{"compound": "InGaZnO4 (amorphous)", "system": "12 O atoms (those within 4 Å of the defect) at an O vacancy holding one H (charge +1; as H on metal; the missing O was bonded to 1 In, 1 Ga and 1 Zn; nearest metals Ga at 2.0 Å, Zn at 2.0 Å, In at 2.5 Å, Zn at 3.2 Å and In at 3.4 Å)", "method": "DFT (r2SCAN)", "remark": "not checked against measurements; a learned potential made the glass; without the cell's charged background, about 0.2 eV higher per unit of positive charge", "average defect-induced change in the initial-state O 1s binding energy of the same atoms [eV]": 0.13}